GGA-PBEsol predicts that a (010)-oriented film of ZrO₂ (about 8 Å thick, with Sn for the outermost Zr) has a CBM depth below vacuum of 4.2 eV.

optB88-vdW predicts that a neutral Sb-on-Te antisite defect (next to 3 Ga) in Ge₂SbGaTe₅ (space group P3m1) (36-atom cell) has a D(E) averaged from about 0.4 eV below to about 0.4 eV above E_F of 0.326 states/eV per atom.

optB88-vdW gives RuNi₂AgAl₄ (space group P4/mmm) a D(E) averaged from about 0.4 eV below to about 0.4 eV above E_F of 0.436 states/eV per atom.

GGA-PBE gives the (11-20) facet of MgZnPI (space group P3m1) (4.3 Å film) an ionization potential (IP) of 5.6 eV.

GGA-PBEsol gives the (110) facet of TiRuTe (space group F-43m) (4.3 Å film) a surface energy of 1.5 J/m^2.

r²SCAN gives the (110) facet of B2 ZrRu (space group Pm-3m) (9.1 Å film) a calculated E_g of 0.0 eV.

optB86b-vdW gives HfGeSi₄N₈ (space group Pm) a calculated E_g of 3.0 eV.

PET-OMat-S (machine-learned potential) predicts that Fe₄Te₃S₅ (space group R3) has a V/N of 16 Å^3/atom.